Simulation summary

WZrGe2Si2 [C2], constrained to the TiWGe2Si2 lattice | DFT (r2SCAN) | calculated bandgap: 0.0 eV
ordered Al0.5Ga0.5As0.5P0.5 [Pmm2], (010) plane strained biaxially by +2.4%, remaining dimensions unchanged | DFT (r2SCAN) | conduction-band effective mass: 0.29 m_0
Rb2Se3 [Cmc2_1] | DFT (PBEsol) | longest Rb bond length in the first coordination shell: 3.935 angstrom
Ti2CGe MAX phase [P6_3/mmc], +3% [0001] uniaxial strain, lateral dimensions fixed | SevenNet-l3i5 (machine-learned potential) | E_strained − E_unstrained: 7.112 meV atom⁻¹ | uniaxial tensile stress (negative in compression): 5.612 GPa
CuSn2 [Fm-3m] | PET-OMat-S (machine-learned potential) (remark: without LO-TO splitting) | highest phonon wavenumber at q = 0 (without LO–TO splitting): 123 cm^-1
MoSSe, sheet, +2% biaxial strain in its plane | GFN1-xTB (tight binding) | lowest zone-center optical phonon frequency (negative if imaginary): 169.1 cm^-1
Cu2P2S7 [C2/m] | DFT (PBEsol) | E_form: 0.0 eV/atom
ordered In0.5Ga0.5P0.5Sb0.5 [R3m] | PET-OMat-S (machine-learned potential) | atomic volume: 28 Å³ per atom
ordered Hg0.5Zn0.5S [P3m1], +4.5% [1-100]/[11-20] shear strain | DFT (PBEsol) | E_strained − E_unstrained: 2.848 meV atom⁻¹ | shear stress σs: 0.905 GPa
Ni2Pt3Co2Ru [P4mm] | DFT (PBEsol) | atomic volume: 13 Å³ per atom
ordered Hf0.5Zr0.5C [R-3m] | DFT (r2SCAN) | density: 9.558 g/cm3 | avg. NN distance rNN: 2.330 angstrom | cell parameter a: 3.304 angstrom | c: 16.19 angstrom | ⟨d⟩ from the Zr site to its 6 NNs: 2.350 angstrom
TaWCN [Cm] | PET-OMAD-S (machine-learned potential) | shear modulus (VRH average): 231.3 GPa | Young's modulus E in the Hill approximation: 567.2 GPa | polycrystalline Poisson's ratio ν (Hill average): 0.226 | longitudinal sound speed in the polycrystalline material: 6.508 km s⁻¹ | vt (polycrystal): 3.872 km s⁻¹ | Debye temperature from elastic wave velocities: 582.6 K